With DFT (r2SCAN), we obtain for TaGd₂O₅ [P6₃/mmc] (remark: the magnetic order is undecided) a largest atomic moment of 6.81 μB, a magnetisation of 0.00 T, a size of the spin polarisation at Fermi level of 0.00 % and a lead of parallel spins over the best other order of -3 meV per magnetic atom.